{"compound": "Y5S6", "space_group": "C2/m", "system": "(010) surface, 17.3 Å film", "method": "hybrid DFT (HSE06)", "calculated bandgap energy [eV]": 0.00}
{"compound": "CrCoP", "space_group": "Pnma", "system": "(010) facet, 5.2 Å film", "method": "DFT (PBEsol)", "D(E) averaged from about 0.2 eV below to about 0.2 eV above EF [states/eV per atom]": 0.889, "electron spin polarization in an energy window around EF [%]": 25.69, "largest on-site spin moment [Bohr magnetons]": 2.487}
{"compound": "Ga2SiSe", "space_group": "I-42d", "system": "(110) facet, 8.0 Å film", "method": "r2SCAN+rVV10", "calculated minimum vertical band gap [eV]": 1.353}
{"compound": "Ni3Cu", "space_group": "R-3m", "method": "DFT (PBEsol)", "D(E) averaged from about 0.2 eV below to about 0.2 eV above EF [states/eV per atom]": 1.376, "⟨vF⟩ [10⁵ m/s]": 2.483, "electron spin polarization in an energy window around EF [%]": -71.64, "largest on-site spin moment [Bohr magnetons]": 0.630}